Calculated properties

NbZrWN3 [I4mm]
functional: MACE-MPA-0 (machine-learned potential)
bulk modulus: 335 GPa

ordered Hf0.25Zr0.75O2 [C2/c]
functional: rSCAN
remark: doubtful: it includes the strain energy of another functional's geometry
formation energy per atom: -3.81 eV atom⁻¹

MgCd2SeTe2 [P3m1], -2.4% [1-100] uniaxial strain
functional: PBEsol
remark: doubtful
static relative permittivity: 10.3

NiAg [P-6m2]
functional: PET-OMat-S (machine-learned potential)
remark: without LO-TO splitting
highest Γ-point phonon frequency: 228 cm^-1

H3Cu2O3Br [R-3m]
functional: PBEsol
volume per atom: 10.8 Å3/atom

ordered Sn0.5Ge0.1Si0.4 [Imm2], (001)-plane biaxial strain: -1%
functional: LDA
volume per atom: 26.2 Å3/atom

aluminum nitride, free-standing 2D crystal
functional: PBE
VBM depth below vacuum: 5.23 eV

MnFeCo3Ni3 [P-4m2], (001)-plane biaxial strain: -2%
functional: MEAM (force field)
strain energy: 7.723 meV atom⁻¹
mean in-plane stress σ_∥ (positive = tensile): -5.648 GPa

TiMo3N4 [P2/m], (001)-plane biaxial strain: +1.6%
functional: optB88-vdW
near-Fermi-level density of states (DOS, window half-width ≈ 0.2 eV): 0.457 states/eV per atom

MgCd2Te3 [P63mc]
functional: r2SCAN
Hill shear modulus: 13.55 GPa
E_Hill: 36.48 GPa
single-crystal elastic constant C11: 58.81 GPa
single-crystal elastic constant C12: 32.93 GPa
single-crystal elastic constant C13: 26.22 GPa

Ti2TaNbSi8 [Cm], +1% uniaxial strain along [001]
functional: PBEsol
a-axis lattice constant: 7.038 Å
lattice parameter b: 7.146 Å
unit cell dimension c: 7.071 Å
ρ_calc: 5.737 g/cm³
mean nearest-neighbour distance: 2.501 Å
shortest Si–neighbor distance in the first coordination shell: 2.411 Å

β-MoGe2 [I4/mmm], +1% biaxial strain in the (001) plane
functional: PBEsol
lattice strain perpendicular to the (001) planes: -0.464 %